Calculated properties

crystal & functional & remark & result \\
\hline
crystalline MoNi/a-HfO$_2$ & DFT (r2SCAN) & a learned potential made the glass & workfunction of the detached gate metal 4.283 eV; unrelaxed interfacial separation energy per unit area 2.599 J/m2 \\
Pt/GaAs interface with Pt(001) ∥ GaAs(001) & DFT (r2SCAN) & an idealized interface; this method failed its lab check on Si and Ge & n-type Schottky barrier height 0.59 eV; Schottky barrier height to p-type material, φ$_{Bp}$ 0.37 eV \\
Ir$_2$Si/GaN (10-10) & r2SCAN with HSE06 band edges & this method failed its lab check & Schottky barrier Φ$_n$ 0.89 eV; Schottky barrier Φ$_p$ 2.26 eV \\
P31c Si3N4(10-10) on Fd-3m MgAl2O4(110) & r2SCAN+rVV10 with HSE06 band edges & - & valence band offset E$_v$(film) − E$_v$(substrate) 1.91 eV; conduction band offset E$_c$(film) − E$_c$(substrate) 0.78 eV \\
amorphous P0.9Ca0.1O2.35 on GaN & r2SCAN with hybrid band edges & a learned potential made the glass & ΔE$_v$ (barrier for holes) 1.16 eV \\
BaGeO$_3$ (001) [P2$_1$2$_1$2$_1$]/SrMg$_2$Sb$_2$ (10-11) [P-3m1] interface & r2SCAN+rVV10 with HSE06 band edges & - & valence band offset E$_v$(film) − E$_v$(substrate) -4.54 eV; conduction band offset E$_c$(film) − E$_c$(substrate) -0.33 eV \\
Pd$_3$Sn/6H-SiC (000-1) & r2SCAN with HSE06 band edges & this method failed its lab check & Schottky barrier Φ$_n$ 0.90 eV; Schottky barrier Φ$_p$ 2.01 eV \\
ML MoS$_2$ with an a-Si$_{0.6}$Al$_{0.4}$O$_{1.8}$ overlayer & r2SCAN with hybrid band edges & a learned potential made the glass; this method failed its lab check & ΔE$_c$ (barrier for electrons) 2.499 eV; ΔE$_v$ (barrier for holes) 4.121 eV \\
MgB$_7$ (011) [Imma] grown on SiC (110) [F-43m] & r2SCAN+rVV10 & - & ideal work of separation (W$_{sep}$) 2.93 J/m2; shortest film–substrate distance 1.65 Å; interfacial dipole shift 0.30 eV \\
TlSbTe$_2$ (0001) [R-3m] grown on ZrMo$_2$O$_8$ (20-1) [C2/c] & r2SCAN+rVV10 & - & ideal work of separation (W$_{sep}$) 0.32 J/m2; shortest film–substrate distance 2.67 Å; interfacial dipole shift -1.29 eV \\
Ir(001) on GeO2(100) (rutile structure) & r2SCAN+rVV10 & this method failed a lab check: a work of adhesion's change between two substrates & separation work 1.27 J/m2; work of adhesion (capped at twice the metal surface energy) 1.27 J/m2; Young contact angle θ$_Y$ 130 ° \\
Nb3In on GaAs(110) & r2SCAN with HSE06 band edges & this method failed its lab check & Schottky barrier Φ$_n$ 0.45 eV; Schottky barrier Φ$_p$ 0.78 eV \\
CuPd (110)/rutile-type SnO$_2$ (100) & r2SCAN+rVV10 & this method failed a lab check: a work of adhesion's change between two substrates & separation work 1.37 J/m2; work of adhesion (capped at twice the metal surface energy) 1.37 J/m2; Young contact angle θ$_Y$ 107 ° \\
LaInO$_3$/BaZr$_{0.25}$Ti$_{0.75}$O$_3$ heterostructure, (001) orientation, at the in-plane lattice constant of Ba$_{0.5}$Pb$_{0.5}$SnO$_3$ & a dielectric-dependent hybrid with spin–orbit coupling & this method failed a lab check: barrier for electrons & conduction band offset E$_c$(second layer) − E$_c$(first layer) -1.454 eV \\
CoSi2 on Si(001), with segregated Al & r2SCAN with HSE06 band edges & this method failed its lab check & Schottky barrier Φ$_n$ 0.56 eV; Schottky barrier Φ$_p$ 0.56 eV \\
Fm-3m VN(100) on Fm-3m NiO(100) & r2SCAN+rVV10 & - & shortest film–substrate distance 2.06 Å \\